* O6Ta2Zn in Pbcn, (131)-oriented surface: r2SCAN energy change upon CO adsorption on a metal or metalloid ion -0.70 eV
* In3O6V in R-3, (11-23)-oriented surface: r2SCAN energy change upon CO adsorption on a metal or metalloid ion -0.87 eV